DFT results

amorphous HfO2 with a surface fluorine density of 6.7 nm⁻², surface Hf atom (bonded to 5 O and F, and to Cl of the adsorbate; 3.3 Å below the adsorbate-free surface's top heavy atom) beside intact adsorbed AlMe2Cl, adsorption density 0.84 nm⁻² | r²SCAN on r²SCAN+rVV10 geometries (remark: one small patch, and a learned potential made the glass; the surface is metastable, as it has a lower form) | ground-state partial charge on Hf from Bader analysis: 2.63 e | atoms-in-molecules (AIM) charge on Hf with the core vacancy present and its charge counted: 2.75 e
SiBr2CH3(ads) → SiBrCH3(ads) + Br(ads) on tetragonal MoSi2(110) (Mo/Si termination) | harmonic transition-state theory on optB88-vdW//rev-vdW-DF2 (remark: the same calculation in rev-vdW-DF2 missed its lab check on barriers; no saddle, and the path may rise further) | log10 of the rate constant of the forward reaction in s⁻¹ at 200 °C: 11.7 | log10 of the rate constant of the forward reaction in s⁻¹ at 300 °C: 11.9 | log10 of the rate constant of the forward reaction in s⁻¹ at 400 °C: 12.1 | log10 of the reverse rate coefficient in s⁻¹ per surface site at 300 °C, for unit coverages of the reacting species: 12.3
Y in place of Hf at the 180° domain wall on (010) in polar orthorhombic (Pca21) HfO2, with the tetragonal pattern reversed and the polar layers in register, which is locally Pbca, at -2% biaxial strain across the polar axis, charge -1, defect at (0, 0, 0) of the non-polar parent's cell, one defect per 52 Å² of wall | r²SCAN on r²SCAN+rVV10 geometries (remark: not checked against measurements; uncorrected for its images' field, which can attract the wall) | E_bind (defect–wall, positive when attractive): 0.035 eV | defect energy offset between the two domains, magnitude: 0.001 eV
clean (010) surface of β-Ga2O3, surface Ga atom (bonded to 3 O, and to F of the adsorbate; 0.1 Å below the adsorbate-free surface's top heavy atom; one of 3 alike) beside reacted NF3 (split into NO (with O from the slab, with no bond to the surface) and 3 × F (on Ga)), adsorption density 0.73 nm⁻² | r²SCAN+rVV10 (remark: the surface is metastable, as it has a lower form; other products may be lower) | d_min(Ga–O): 1.77 angstrom | longest Ga–O bond length: 1.86 angstrom | Ga–F bond length to the adsorbate: 1.92 angstrom
PtAl2 in Fm-3m, Pd migration by the vacancy mechanism, on Al's site, paired with a vacancy of Al | DFT-r2SCAN | net Bader charge of the Pd atom in the transition state: -0.46 e | transition-state palladium magnetic moment: 0 μB | transition-state relaxation volume: -2.0 Å³ | nearest palladium-platinum distance at the transition state: 2.59 angstrom | nearest palladium-aluminum distance at the transition state: 2.59 angstrom
(101) surface of α-cristobalite SiO2 with NH2 at a coverage of 4.9 nm⁻², surface N atom (bonded to H and Si, and to Zr of the adsorbate; accepting an H bond from N; level with the adsorbate-free surface's top heavy atom) beside the adsorbed product of the step N-H* + Zr(NMe2)4 → N-Zr(NMe2)3* + HNMe2, adsorption density 0.61 nm⁻² | PBEsol ΔSCF on r²SCAN+rVV10 geometries (remark: its lab check passed, but had no case like this; one of several forms of this termination; the surface is metastable, as it has a lower form; the product may have lower forms) | binding energy E_b of the nitrogen 1s level with respect to the vacuum level of the surface without adsorbates (calibrated to one measured line): 401.30 eV
o-phase Hf0.5Zr0.5O2(100) on an amorphous SiO2 layer, O atom (bonded to 1 Si at 1.66 Å, 1 Al at 1.84 Å and 1 Zr at 2.24 Å; bonded to the added Al; 0.1 Å into the orthorhombic Hf0.5Zr0.5O2 from the interface) at an O vacancy with 2 Al in place of Zr and Hf beside it (charge 0; 1.2 Å into the orthorhombic Hf0.5Zr0.5O2 from the interface) in a stack | HSE06 ΔSCF (remark: atoms' shifts narrowly missed their lab check; one small model of the interface; the alloy is an ordered stand-in) | O 1s core-level shift (CLS) referenced to the same atom in the defect-free cell: 0.50 eV
Pt/m-ZrO2(-111) (single adatom, clean surface) | r²SCAN+rVV10 (remark: this method missed its lab check on metal adatoms; one such structure, met by chance) | adsorption energy relative to the gas-phase atom after incorporation into or restructuring of the surface: -3.939 eV
cubic tantalum in Im-3m, single vacancy neighboring substitutional germanium, lowest-energy structure on the migration pathway | DFT-r2SCAN (remark: the same calculation in PBEsol missed its lab check) | lowest principal elastic dipole moment (positive sign: defect expands the lattice): -15.0 eV | P_2, elastic dipole tensor eigenvalue with P_1 ≤ P_2 ≤ P_3 (positive for expansion): -15.0 eV | maximum eigenvalue of the elastic dipole tensor P_ij (positive = expansive): -14.4 eV
a free-standing (100) film of 6 cation layers cut from cubic (fluorite, Fm-3m) CeO2, with 1 × (O replaced by NH) on each face per 29 Å² cell | one-shot HSE06 on r²SCAN+rVV10 orbitals and geometries (remark: not checked against measurements; sensitive to the arrangement of H; the k-mesh can miss a band edge) | E_vac − E_VBM averaged over both surfaces: 6.04 eV
amorphous In-Ga-Zn oxide (In:Ga:Zn = 3:1:1), O atom (bonded to 2 In and 1 Ga; 2.64 Å from the defect) at an O vacancy with one H 2.9 Å away (charge -1; as H on metal; the missing O was bonded to 2 In, 1 Ga and 1 Zn; the metals nearest to the vacant site are Ga at 1.4 Å, In at 2.0 Å, In at 2.2 Å, Zn at 2.4 Å and Ga at 3.2 Å) | DFT-r2SCAN (remark: not checked against measurements; a learned potential made the glass; the structure isn't a minimum in HSE06; it may ionize in a larger cell; metals trap two of the electrons, and in HSE06 such forms are almost never as stable as charge +1; without the cell's charged background, about 0.2 eV higher per unit of positive charge; with the core hole its sign may differ) | initial-state O 1s core-level shift (CLS) from the mean O binding energy in the defect-free film: -0.29 eV | defect-induced initial-state shift in the O 1s binding energy of the same atom: -0.38 eV
OH-terminated amorphous InGaZnO4 (6.9 OH nm⁻²), band of the antisymmetric Si-Cl stretch of Cl bonded to Si (2 modes per cell) at the reacting site after the step O-H* + O-Si(SiCl3)Cl2* → (O)2Si(SiCl3)Cl* + HCl (earlier: Si2Cl6 binds at O-H and loses Cl as HCl; SiCl3 = trichlorosilyl), 1.2 nm² surface cell | DFT-PBEsol (remark: not checked against measurements; one small patch, and a learned potential made the glass; another conformer than in r2SCAN+rVV10; a dipole slope is far from the other methods'; the product may have lower forms; rough, from few k-points) | IR intensity per cell summed over both in-plane directions: 170 km/mol
the reaction SiH4* → SiH3* + H* on Ir(111) precovered with 1.9 acac per nm², 1.61 nm² cell, acac: acetylacetonate | harmonic transition-state theory on RPBE//rev-vdW-DF2 (remark: a bond is so stretched that an adsorbate may be little more than its pieces; the path may rise further; only an estimate, as no saddle converged) | log10 of the reverse rate coefficient in s⁻¹ per surface site at 300 °C, for unit coverages of the reacting species: -4.4
N on O's site near the interface of amorphous Al2O3 on β-Ga2O3(-201), at a depth of 1.1 Å inside the β-Ga2O3, measured from interface 1 | DFT-HSE06 (remark: one site in one model; shallow levels aren't counted) | thermodynamically stable charge state with Fermi level at the valence band edge of β-Ga2O3: 1 e | favoured charge state q at E_F = E_CBM of β-Ga2O3: -1 e
pristine Rh(111), band of the C-H stretch of CH bonded to two C and Rh (the higher in wavenumber of 2 such; 4 modes per cell) at the reacting site before the step C5H5* + H* → CpH (earlier: CpH dissociates at a bond to H), 1.0 nm² surface cell | r²SCAN+rVV10 | average length of the bonds undergoing the stretching vibration: 1.085 angstrom | axial component of the bond's Cartesian interatomic force constant: 32.6 eV/Å²
amorphous In-Ga-Zn-O (In:Ga:Zn = 1:1:2), metal with the most spin at an O vacancy (charge +1) | DFT-r2SCAN (remark: not checked against measurements; a learned potential made the glass; this method's Ga and In couplings were 30 to 70% too small in two measured radicals; the isotropic part lacks core polarization; such forms are almost never the stable ones; some sites may ionize in a larger cell; some sites aren't minima in HSE06) | mean isotropic hyperfine constant a_iso for ⁶⁹Ga over 18 sites where that is Ga: 1362 MHz | lowest isotropic ⁶⁹Ga hyperfine coupling constant among 18 sites where that is Ga: 725 MHz | highest isotropic hyperfine constant a_iso for ⁶⁹Ga of 18 sites where that is Ga: 2021 MHz | site-to-site 1σ variation in the isotropic hyperfine coupling of ⁶⁹Ga over the 18 sites where that is Ga: 420 MHz
surface reaction HCN* → CH* + N* over η2-CuAl(001) (Al/Cu termination, b < c < a setting) | rev-vdW-DF2 (remark: this method missed its lab check; the barrier may be too low, as DFT didn't follow the whole path) | intrinsic activation energy of the surface step, from the adsorbed reactant: 1.72 eV | transition-state energy relative to the gas-phase reactant: 0.33 eV
tetragonal perovskite barium titanate, lead replacing barium | DFT-HSE06 (remark: the perfect host is probably unstable at 0 K) | nearest-neighbour distance d_NN of Pb (neighbour: O), charge 0: 2.45 angstrom | Δr(Pb) from the lattice site, q = 0: 0.35 angstrom
reconstructed a-Al2O3 surface with F, recoil ejection of Al from the surface, outward kick perpendicular to the surface on the Al atom (3 Al-O plus 1 Al-F surface bonds, 2.74 Å below the top atom), 1.11 nm² supercell at 0 K | DFT-r2SCAN (remark: a learned potential made the glass) | average Al-O bond length to the surface before the kick: 1.76 angstrom | Al–F distance (bond to the surface, before recoil): 1.82 angstrom | Bader partial charge on the recoil aluminum atom before it is kicked: 2.49 e | mean Bader charge on the bonded F neighbors before the kick: -0.89 e | mean Bader charge on the bonded O neighbors before the kick: -1.64 e
initially clean GaN(10-10) with 4.1 adsorbed HBr molecules per nm², 0.99 nm² supercell | r²SCAN+rVV10 (remark: from a provisional projection) | initial mean ICOHP of intact N–Ga backbonds, surface N later bonded to 1 added H: -7.05 eV | avg. ICOHP (N–Ga back bonds, intact), after modification, surface N bound to 1 added H: -5.62 eV
Ti–O bond scission in TiF3-OTi(OH)3, a molecular model of TiO2, via acidic hydrolysis with H3O⁺ in water, hydrolysis reaction, 3 additional explicit waters, etchant concentration 1 mol/L | ωB97M-V/SMD//B3LYP-D4 (remark: this method missed its lab check; the metal has fewer neighbors than in many solids, so may react far more easily than its film; the metal may hold too few waters; ωB97M-V's barriers on metals are below measured ones; forms with a further bridge, which can be much lower, were left out) | gas-phase electronic contribution to ΔG‡ at 25 °C: 138.3 kJ/mol | continuum solvation term of the activation Gibbs energy ΔG‡ at 25 °C: -77.3 kJ/mol | zero-point energy contribution to the Gibbs free energy of activation at 25 °C: -5.3 kJ/mol | finite-temperature enthalpy correction to the Gibbs free energy barrier (without ZPVE) at 25 °C: -0.2 kJ/mol | -TΔS term in the Gibbs free energy barrier at 25 °C: -2.4 kJ/mol
orthorhombic titanium monosilicide in Pnma, silver replacing silicon | PBEsol on r²SCAN geometries (remark: not checked against measurements) | Ag impurity formation energy, referenced to bulk Ag and bulk Si: 2.54 eV
RuCl4* dissociation to RuCl3* + Cl* on H/Ru(0001) with 11.8 H atoms/nm², supercell area of 1.02 nm² | rev-vdW-DF2 (remark: this method missed its lab check on clean surfaces' barriers) | intrinsic activation energy of the surface step, from the adsorbed reactant: 0.29 eV | transition-state energy relative to the gas-phase reactant: -3.72 eV | TS energy shift, covered minus clean surface, gas-referenced: 2.20 eV
AlH2Cp adsorbed on Al/Cu-terminated θ-CuAl2(101) | rev-vdW-DF2 | d_min(Al–Cu), adsorbate Al to surface Cu: 2.37 angstrom | minimum Al(ads)-Al(surf) bond distance: 2.79 angstrom | d_min(C–Al), adsorbate C to surface Al: 2.42 angstrom | d_min(H–Al), adsorbate H to surface Al: 1.77 angstrom | d_max(Al-C) within the adsorbate: 2.55 angstrom | longest C–C bond in the adsorbed species: 1.44 angstrom